Computed values

Experimentally, Ir (fcc, Fm-3m) has a work function of 5 eV (single crystal, (210) face, field emission). Within DFT-r2SCAN, the (210) surface plane of Ir (space group Fm-3m) (slab thickness 15.5 Å, relaxed 1×1 surface cell, interlayer spacing at the cut 0.86 Å) is found to have a work function φ of 5.0 eV.

Experimentally, W (Im-3m) has a work function of 4.5 eV (approximate). The (312) surface plane of W (space group Im-3m) (non-reconstructed, misoriented from the (211) plane) was studied in DFT-PBEsol (remark: not checked against measurements), where its work function φ equals 4.5 eV.

Brittle cleavage along a (100) sheet of Sn solutes occupying Mo lattice sites in Mo (space group Im-3m) (2.52 Sn atoms/nm² (1 per 4 primitive surface cells), charge-neutral supercell, cleaved between atomic layers 1.58 Å apart, Sn on the relaxed cleavage surface) was studied in DFT-r2SCAN (remark: r2SCAN probably overstates the clean faces' magnetism), where its work function φ (of the face with Sn) equals 3.8 eV.

Within RPBE, Al(111) with 25% of its top-layer atoms replaced by Mg (remark: the added element's arrangement is assumed) is found to have a work function φ of 3.6 eV.